BN, ultrathin sheet by non-SCC DFTB+LJ (tight binding) → lowest optical-branch frequency at the BZ center (negative for an imaginary mode) 707.5 cm⁻¹
ordered Cd0.25Mg0.25Hg0.5S0.25Te0.75 (Pm, #6) by PBE → atomic volume 33.3 Å3/atom
TiSiO4 (F-43m) by r2SCAN+D3(BJ)-ATM (remark: without LO-TO splitting) → ω_max(Γ) 1099 cm⁻¹
CdSn5O6, ultrathin sheet by PBE+D3(BJ)+U (remark: doubtful) → electron affinity 3.25 eV
Na2LiCr4O8 (Pmmn, #59) by r2SCAN → net magnetization 0.73 μ_B/atom
In2NP (P3m1, #156) by PBEsol → atomic volume 20.1 Å3/atom
LaBiIn2O6 (P-3m1), -1.6% biaxial strain in the (0001) plane by PBEsol0 → calculated band-gap energy 3.04 eV
InGa3Se3S (P3m1), -1% biaxial strain in the (0001) plane by r2SCAN+D3(BJ) → lattice constant a 3.732 Å, c-axis length 16.28 Å, mass density 5.013 g/cm³, average nearest-neighbor distance 2.460 Å, shortest bond length from Ga to its first coordination sphere 2.378 Å, first-shell Ga bond distance (max.) 2.610 Å
RuFe (R-3m, #166) by SevenNet-0 (machine-learned potential) (remark: not the ground state; without LO-TO splitting) → ω_max(Γ) 239 cm⁻¹
ordered In1.5Al0.5NSb (Pmm2, #25), on the lattice of Ga3AlN2Sb2 by PBEsol → average nearest-neighbor distance 2.163 Å, average distance from the In site to its 2 nearest neighbors 2.116 Å
LuPb2AsS6 (P4/mmm, #123) by SevenNet-0 (machine-learned potential) → E_f -0.44 eV/atom
ordered In0.5Ga0.5S0.5Se0.5 (R3m, #160), -1.5% uniaxial strain along [11-20] by PBE+D3(BJ) → calculated lowest direct band-gap energy E_dir 0.873 eV
Mg2GeSiN4 (Pc) by PET-OMAD-S (machine-learned potential) → atomic volume 11.2 Å3/atom
ordered Sc0.75Al0.25N (C2/m, #12) by WC (remark: doubtful: it includes the strain energy of another functional's geometry) → E_f -2.11 eV/atom
Ge3Se2S4 (P-1) by PET-OMAD-S+D3(BJ) (machine-learned potential) → incompressibility 48 GPa
MoVS2Se2 (P3m1, #156), -3% biaxial strain in the (0001) plane by PBE+D3(BJ) → maximum local spin moment 0.639 μB, E(ε) − E(0) 24.77 meV/atom, average in-plane normal stress (+ tensile, − compressive) -7.398 GPa
ordered Ba0.5Sr0.5MnO3 (P-6m2, #187) by PBEsol → maximum local spin moment 2.677 μB
Ta3VSe8 (P3m1, #156) by PBE+D3(BJ) → net magnetization 0.08 μ_B/atom
MgOsP2 (R3m) by SevenNet-l3i5 (machine-learned potential) (remark: without LO-TO splitting) → ω_max(Γ) 479 cm⁻¹
In3AuSn (Cm, #8), -3% uniaxial strain along [010] by PBE → atomic volume 26.3 Å3/atom
Mo4SSe7 (Pm) by GFN1-xTB (tight binding) (remark: doubtful: it relaxed to a cell whose proportions differ from the given one's by over 8%) → electron band mass 1.01 m0
Si2CO6 (C2, #5), at 5 GPa by HSE06@PBE → calculated band-gap energy 8.52 eV
HfO2, ultrathin sheet by r2SCAN → electron affinity 2.81 eV
ordered Ba0.5Ca0.5SnO3 (Amm2, #38), on the lattice of BaCaTi2O6 by r2SCAN → lowest optical-branch frequency at the BZ center (negative for an imaginary mode) -66.86 cm⁻¹, average high-frequency dielectric constant 3.876, zero-frequency electronic refractive index (directional average) 1.969
ZrVN2 (Pmmn, #59) by LDA → net magnetization 0.00 μ_B/atom
BaMnO2S (P4/mmm, #123) by PBEsol → mass density 5.678 g/cm³, average nearest-neighbor distance 2.252 Å, lattice constant a 4.082 Å, c-axis length 4.498 Å, average distance from the Mn site to its 4 nearest neighbors 2.041 Å
Ti2Si3C5 (R3m), +2.4% biaxial strain in the (0001) plane by rSCAN (remark: doubtful) → electron band mass 0.78 m0
InSe, ultrathin sheet by PBEsol → ionization potential 6.00 eV
CoPtCu (P3m1, #156) by EAM (force field) (remark: without LO-TO splitting) → ω_max(Γ) 262 cm⁻¹
ordered Ga0.5Al1.5S3 (R3, #146) by RPBE → calculated lowest direct band-gap energy E_dir 2.167 eV
InGa2N3 (I-4m2) by PBE → calculated lowest direct band-gap energy E_dir 0.520 eV
MnS (Cmc21, #36), -2.25% uniaxial strain along [100], other dimensions held by MACE-MPA-0 (machine-learned potential) → E(ε) − E(0) 1.551 meV/atom, uniaxial normal stress (compression negative) -0.908 GPa